DFT results

* VSe in No. 63: DFT-r2SCAN lattice constant a 3.842 Å, lattice constant b 6.373 Å, lattice constant c 6.035 Å
* InGaS2Se in No. 8, Br on the S site (next to 1 Ga and 2 In), 1-in-12 replacement: DFT-r2SCAN lattice constant a 13.17 Å, lattice constant b 3.902 Å, lattice constant c 5.563 Å, mean distance from the doped site to its 3 nearest neighbours 2.745 Å, change in volume per atom 2.911 %
* CaRuRhC2 in No. 119: DFT-r2SCAN lattice constant a 3.720 Å, lattice constant c 10.15 Å
* Ni2Ge in No. 194: DFT-r2SCAN lattice constant a 3.979 Å, lattice constant c 5.036 Å; vs experimental value: a = 3.95, c = 5.04 Å (NiAs type, composition may deviate from nominal)
* CsNO2 in P3121, Rb substituting for Cs, 1 in 9: DFT-r2SCAN lattice constant a 5.906 Å, lattice constant c 7.868 Å, mean distance from the doped site to its 10 nearest neighbours 3.213 Å, change in volume per atom -1.479 %
* CoCu2 in No. 187: DFT-r2SCAN lattice constant a 2.492 Å, lattice constant c 12.62 Å, density 9.103 g/cm³, mean distance to the nearest neighbour 2.492 Å, shortest distance between two atoms 2.492 Å
* LaAu3In4 in P4/mmm, Cd substituting for Au (5-fold site), 1 in 12: DFT-r2SCAN lattice constant a 4.568 Å, lattice constant c 9.205 Å, mean distance from the doped site to its 5 nearest neighbours 2.827 Å, change in volume per atom 0.735 %
* Co2ZrSi2 in No. 139, Pb on the Si site, 1-in-10 replacement: DFT-r2SCAN lattice constant a 3.761 Å, lattice constant c 9.788 Å, mean distance from the doped site to its 5 nearest neighbours 2.489 Å, change in volume per atom 4.218 %